{"compound": "surface-hydroxylated m-HfO2(-111) (2.3 OH_t and 2.3 OH_br per nm²)", "system": "F atom (bonded to Si, and to Hf of the surface) of intact adsorbed SiMe3F, coverage 0.76 per nm²", "method": "HSE06 ΔSCF on r2SCAN+rVV10 geometries", "remark": "its lab check passed, but had no case like this; at best metastable, as a reacted form is lower", "EB(F 1s) (adsorbate-free surface E_vac = 0, calibrated to one experimental line) [eV]": 692.16}
{"compound": "OH-terminated MgO(111) with a bridging OH density of 13.1 nm⁻²", "system": "F atom (bonded to 3 Mg of the surface; accepting an H bond from O) of reacted CF2 (split into CHFO (with OH from the slab, with no bond to the surface) and F (on Mg)), coverage 1.09 per nm²", "method": "PBEsol ΔSCF on r2SCAN+rVV10 geometries", "remark": "its lab check passed, but had no case like this; other products may be lower", "EB(F 1s) (adsorbate-free surface E_vac = 0, calibrated to one experimental line) [eV]": 688.70}
{"compound": "H-terminated Ge(100)-(2×1) (one H per dimer atom)", "system": "F atom (bonded to Ge of the surface; 0.7 Å above the adsorbate-free surface's top heavy atom) of reacted ClF3 (split into ClF (on H) and 2 × F (on Ge)), coverage 0.78 per nm²", "method": "r2SCAN ΔSCF on r2SCAN+rVV10 geometries", "remark": "other products may be lower", "EB(F 1s) (adsorbate-free surface E_vac = 0, calibrated to one experimental line) [eV]": 689.10}
{"compound": "pristine AlN (10-10) facet", "system": "F atom (in BF2; bonded to B, and to Al of the surface) of reacted BF3 (split into BF2 (on Al and N) and F (on Al)), coverage 1.08 per nm²", "method": "PBEsol ΔSCF on r2SCAN+rVV10 geometries", "remark": "its lab check passed, but had no case like this; other products may be lower", "EB(F 1s) (adsorbate-free surface E_vac = 0, calibrated to one experimental line) [eV]": 693.21}
{"compound": "bare GaN(10-10)", "system": "F atom (in F5W; bonded to W, and to Ga of the surface) of the adsorbed product of the step WF6 → WF5* + F*, coverage 1.01 per nm²", "method": "PBEsol ΔSCF on r2SCAN+rVV10 geometries", "remark": "its lab check passed, but had no case like this; the product may have lower forms", "EB(F 1s) (adsorbate-free surface E_vac = 0, calibrated to one experimental line) [eV]": 690.80}
{"compound": "bare (0001) β-Si3N4", "system": "F atom (bonded to Si, and to Si of the surface; one of 2 alike) of intact adsorbed SiF4, coverage 0.67 per nm²", "method": "r2SCAN ΔSCF on r2SCAN+rVV10 geometries", "remark": "its lab check passed, but had no case like this; the surface is metastable, as it has a lower form; partly dissociated, with a bond stretched by over 18%; at best metastable, as a reacted form is lower", "EB(F 1s) (adsorbate-free surface E_vac = 0, calibrated to one experimental line) [eV]": 693.57}
{"compound": "fluorinated wurtzite ZnO(10-10), with 11.9 F per nm²", "system": "surface F atom (bonded to Si of the adsorbate; 0.1 Å above the adsorbate-free surface's top heavy atom) beside reacted SiH2Cl2 (split into ClFH2Si (with F from the slab, with no bond to the surface) and Cl (on Zn)), coverage 0.75 per nm²", "method": "r2SCAN ΔSCF on r2SCAN+rVV10 geometries", "remark": "its lab check passed, but had no case like this; the surface is metastable, as it has a lower form; other products may be lower", "EB(F 1s) (adsorbate-free surface E_vac = 0, calibrated to one experimental line) [eV]": 692.99}